a polar o-phase (Pca21) ZrO2 (101) film with 12 layers of metal ions and vacuum on both sides (polar axis c, with 1 × (F⁻ added on the positive face and O replaced by F on the negative face) per 37 Å² cell) was studied in r²SCAN+rVV10 (remark: not checked against measurements; the k-mesh can miss a band edge), where its ionization energy I at the face with positive polarization charge equals 6.83 eV, its ionization energy (IE) at the face with negative polarization charge equals 7.37 eV, its electron affinity of the positive polar surface equals 2.71 eV, its E_vac − E_CBM at the negative polar face equals 3.25 eV and its calculated band gap (counting any surface states) equals 4.12 eV.
Within one-shot HSE06 on r²SCAN+rVV10 orbitals and geometries, a free-standing (100) slab of antipolar orthorhombic (Pbca) Hf0.5Zr0.5O2 with 6 cation layers (indexed on a 10.0 × 5.2 × 5.1 Å cell, Hf and Zr in alternate planes, with 2 × (O replaced by NH) on each face per 27 Å² cell) (remark: not checked against measurements; sensitive to the arrangement of H; the k-mesh can miss a band edge) is found to have an ionisation energy (mean of both faces) of 6.26 eV, an electron affinity χ (two-surface average) of 1.55 eV and a calculated band gap (counting any surface states) of 4.71 eV.
Within one-shot HSE06 on r²SCAN+rVV10 orbitals and geometries, a free-standing (-101) slab of monoclinic (P21/c) HfO2 with 8 cation layers (with 4 H2O taken up on each face per 35 Å² cell) (remark: not checked against measurements; some molecules are loosely bound and turn easily; sensitive to the arrangement of H; the k-mesh can miss a band edge) is found to have an ionisation energy (mean of both faces) of 6.87 eV, an electron affinity χ (two-surface average) of 1.06 eV and a calculated band gap (counting any surface states) of 5.81 eV.